Simulation summary

| Crystal | Symmetry | Case | Theory | Density of states within about 0.2 eV of the Fermi level [states/eV per atom] |
|---|---|---|---|---|
| rhombohedral InGa₂AgSc₄ | #166 | pressure: 12 GPa | DFT-PBEsol | 0.852 |